Computed values

- clean (100) surface of copper, C atom (bonded to 2 H and 2 C; one of 2 alike) of intact adsorbed Ru(EtCp)2, 0.99 nm⁻² coverage: PBEsol ΔSCF on r2SCAN+rVV10 geometries (remark: its lab check passed, but had no case like this; partly dissociated, with a bond stretched by over 18%) C 1s binding energy (referenced to the Fermi level, calibrated to one measured line) 285.06 eV